DFT results

crystal & system & functional & remark & thermodynamically stable charge state with E$_{F}$ at the valence band maximum of amorphous HfO$_{2}$ [e] & defect charge state with the Fermi level at the conduction band edge of amorphous HfO$_{2}$ [e] \\
\hline
O vacancy decorated with 2 H atoms near the amorphous HfO$_{2}$/amorphous Al$_{2}$O$_{3}$ interface & 0.1 Å into the a-Al$_{2}$O$_{3}$ from interface 1 & TASK & one site in one model; shallow levels aren't counted; the passivant doesn't stay bonded at the defect; the defect moves or rebonds away from this site; a nearby site is lower; a lower state of another sort isn't counted; its depth differs with its charge & 4 & 0.00 \\